Task: estimate the ωB97M-V//r2SCAN+rVV10 result for the reaction Hf(OtBu)4 → Hf(OtBu)3* + OtBu* (Hf(OtBu)4 = tetrakis(tert-butoxo)hafnium) on bare amorphous HfO$_{2}$ surface (surface cell area 1.19 nm²) (remark: r2SCAN+rVV10 missed its lab check on barriers; crowded by its periodic images; one patch of a glass that a learned potential made).
Answer: E$_{a}$ from the adsorbed state 0.50 eV and E$_{TS}$ − E(separated reactants) -3.56 eV